DFT results

* heavily phosphorus-doped 3C-SiC (F-43m, doping concentration 1.8×10²¹ cm⁻³, 3.7% C-site substitution), neutral dopants in a periodic supercell, undoped r2SCAN lattice parameters, without SOC: r²SCAN (remark: not checked against measurements) free-electron count per dopant 1
* bulk ZnO (P63mc) in which hafnium occupies 6.25% of the zinc positions (impurity density 2.6×10²¹ cm⁻³), neutral dopants in a periodic supercell, undoped r2SCAN lattice parameters, without SOC: LAK on r2SCAN geometries (remark: not checked against measurements) free-electron count per dopant 2
* 4H-SiC (P63mc) with Sb on 2.78% of the Si sites (1.3×10²¹ cm⁻³), periodic array of neutral dopants, site beside 4 C (quasi-cubic), at the undoped r2SCAN lattice, site symmetry 3m, no spin-orbit coupling: LAK on r2SCAN geometries (remark: not checked against measurements; another form is close in energy, and other methods may prefer it) free-electron count per dopant 1
* F-43m GaAs host with tin incorporated at 3.12% of the gallium lattice positions (6.9×10²⁰ cm⁻³), neutral dopants in a periodic supercell, undoped r2SCAN lattice parameters, without SOC: r²SCAN (remark: not checked against measurements) free-electron count per dopant 1